Calculated properties

HfCoSi [Cmcm] by r2SCAN meta-GGA -> reflectivity at 450 nm 42 %, reflectivity at 550 nm 47 %, reflectivity at 633 nm 53 %, reflectivity at 650 nm 54 %
Ca1 Ni2 Sn1 [No. 166] by r2SCAN meta-GGA -> reflectivity at 450 nm 46 %, reflectivity at 550 nm 43 %, reflectivity at 633 nm 40 %, reflectivity at 650 nm 42 %